Within PBEsol, Ga_Si (8-fold site) in V3Ni4Si4 (Immm) (1/12 substitution) is found to have a ΔE_sub of 0.96 eV. Within HSE06, Y_La in LaCuHf2N4 (Cmcm) (1/6 substitution) (remark: doubtful: it includes the strain energy of another functional's geometry) is found to have a ΔE_sub of -0.05 eV. As_Fe in L12 Fe3Pt (Pm-3m) (1/24 substitution) was studied in PBEsol, where its ΔE_sub equals -0.27 eV. Ir_Si (site 1 of 3) in HP2-silicon disulfide (1/12 substitution) was studied in optB88-vdW (remark: doubtful: it includes the strain energy of another functional's geometry), where its ΔE_sub equals 3.07 eV. Al_Zn in Sr2ZnO3 (C2/c) (1/4 substitution) was studied in PBEsol, where its ΔE_sub equals -1.84 eV. Within r2SCAN, As_Sn in Pd6Sn2P (P31m) (1/12 substitution) is found to have a ΔE_sub of 0.75 eV. Mo substituting for Nb (site 1 of 2) in Hf2Nb3C5 (C2/m) (1 in 9) was studied in PBEsol, where its ΔE_sub equals 1.23 eV. Within r2SCAN, Mg_Ag in Pt6AgSn (P4/mmm) (1/4 substitution) is found to have a ΔE_sub of -2.68 eV. Pb_Sn in Na3Sn2F6Cl (R-3c) (1/4 substitution) was studied in TM (remark: doubtful: it includes the strain energy of another functional's geometry), where its ΔE_sub equals 0.19 eV. Sn_Pb (site 3 of 3) in Pb3HfZr2O9 (P3m1) (1/9 substitution) was studied in SevenNet-l3i5 (machine-learned potential), where its ΔE_sub equals 0.10 eV. Si_In (site 2 of 2) in In4AlSb5 (F222) (1/12 substitution) was studied in LDA (remark: doubtful: it includes the strain energy of another functional's geometry), where its ΔE_sub equals 1.34 eV. Sn_In (site 2 of 2) in Ti4AuIn3 (P4/mmm) (1/12 substitution) was studied in PET-MAD-S 1.6 (machine-learned potential), where its ΔE_sub equals -0.06 eV. Within PBEsol, Li_Cu in Cu2Al3 (P-3m1) (1/12 substitution) (remark: doubtful) is found to have a ΔE_sub of 0.65 eV. Within PBEsol, Si_C (next to 2 W) in YWC2 (Pnma) (1/16 substitution) is found to have a ΔE_sub of 1.91 eV. Within r2SCAN+rVV10, Ge substituting for Ga in InGaAl2O6 (R3m) (1 in 4) is found to have a ΔE_sub of 2.70 eV. Within r2SCAN+rVV10, Ir_Co in UCoGa5 (P4/mmm) (1/4 substitution) (remark: doubtful: it includes the strain energy of another functional's geometry) is found to have a ΔE_sub of -1.05 eV. Within r2SCAN+D3(BJ), Si_Ga in TlGaF6 (R-3) (1/4 substitution) is found to have a ΔE_sub of -2.38 eV. La_Mg in Mg2CdZn2O5 (I-4m2) (1/10 substitution) was studied in r2SCAN, where its ΔE_sub equals -0.67 eV. Lu_Sr in antiperovskite Sr3SnO (1/24 substitution) was studied in LDA (remark: doubtful: it includes the strain energy of another functional's geometry), where its ΔE_sub equals 0.63 eV. Bi substituting for S in CuIn3P2S2 (P-4m2) (1 in 8) was studied in r2SCAN, where its ΔE_sub equals 2.23 eV. Sb_Se (next to 3 Zr) in ZrSn3S6Se2 (P3m1) (1/6 substitution) was studied in rVV10, where its ΔE_sub equals 2.43 eV. Within r2SCAN, Mn_Ir in BaIrNiSi2 (I-4m2) (1/5 substitution) is found to have a ΔE_sub of 1.68 eV. Within r2SCAN-L, La_Sr in Sr2Au3Al6 (P31m) (1/6 substitution) (remark: doubtful: it includes the strain energy of another functional's geometry) is found to have a ΔE_sub of -0.59 eV. Within optB88-vdW, Nb_Sc (next to 4 In and 8 Sc) in Sc6InGa (P4/mmm) (1/24 substitution) (remark: doubtful: it includes the strain energy of another functional's geometry) is found to have a ΔE_sub of 0.57 eV. Within PET-OMat-S (machine-learned potential), I_Cl (next to 1 Mn) in rubidium tetrachloromanganate(II) (Rb2MnCl4) (I4/mmm) (1/16 substitution) is found to have a ΔE_sub of 1.12 eV. Hf substituting for Ta in TaVAl6 (P4/mmm) (1 in 4) was studied in PET-OMAD-S (machine-learned potential), where its ΔE_sub equals -0.20 eV. Within r2SCAN, Bi substituting for Se (site 2 of 3) in SrPSe3 (P21/c) (1 in 24) is found to have a ΔE_sub of 2.37 eV. Within PBEsol, Hf_Ti in TiRuAl5 (P4/mmm) (1/4 substitution) is found to have a ΔE_sub of -0.14 eV. N substituting for O (site 3 of 3) in beta-Li3PO4 (Pmn21) (1 in 16) was studied in PBEsol, where its ΔE_sub equals 5.53 eV. Mn_Si (site 3 of 3) in Mg9Si5 (P63/m) (1/10 substitution) was studied in MACE-MPA-0 (machine-learned potential), where its ΔE_sub equals 1.38 eV. Within r2SCAN, Sn_Al (site 1 of 3) in AgAl5 (P4/mmm) (1/20 substitution) is found to have a ΔE_sub of 0.95 eV. Within PBEsol, Ba substituting for K in KBrF4 (I4/mcm) (1 in 4) is found to have a ΔE_sub of -2.42 eV.